When a defect pair of Ta incorporated on the Hf sublattice and a H interstitial (Ta_Hf–Hᵢ) in o-hafnium dioxide (Pca2₁, No. 29) (charge 0, C1 symmetry) is calculated with RPBE at r²SCAN's lattice, the H–Ta bond length at the defect is 1.782 angstrom.